CoSi2 thermal ALD with alternating Co2(CO)8 and SiH3N(CH3)2 pulses, Co2(CO)8 first, on Si-terminated CoSi2(111), doses: 10 Pa for 2 s then 100 Pa for 10 s, with 5 s purges by a mean-field microkinetic model on RPBE//rev-vdW-DF2 (worse than guessing on published processes) (remark: this model missed its lab check; growth from the precursor alone may be false; the model has no sink for the precursor's carbon, so any that stays limits growth; saturation is unsure, as dense layers rebuild the surface; self-limited growth, off the film's composition, with solid C favoured; not yet steady) -> net Co growth per cycle (300 °C) 0.30 atoms/nm², net Si growth per cycle (300 °C) 0.00 atoms/nm²